Computed values

HSE06 predicts that a Si dangling bond (backed by three Si, a centre of the Pb family) near the interface of SiO$_{2}$ on biaxially strained Si$_{0.75}$Ge$_{0.25}$(110) (in-plane lattice constant of Si) (0.9 Å into the Si0.75Ge0.25 from interface 1, total charge -1, reaction: Si-H + H in a bond of the channel → bare Si + H2) (remark: one path at one site in one model; the bonds that change differ from those named; this method missed its lab check) has an energy of the initial state relative to the neutral dangling bond alone, H2 in the gas and an electron at the conduction edge of Si0.75Ge0.25 of -0.03 eV, an energy of the transition state relative to the neutral dangling bond alone, H2 in the gas and an electron at the conduction edge of Si0.75Ge0.25 of 0.73 eV and an energy of the final state relative to the neutral dangling bond alone, H2 in the gas and an electron at the conduction edge of Si0.75Ge0.25 of -0.17 eV.